Computed values

sodium orthosilicate (C2/c); r2SCAN; E_form -2.27 eV/atom; vs measured: Na4SiO4 (monoclinic): formation enthalpy = -2101.2 kJ/mol, or -2.4197 eV/atom (298 K)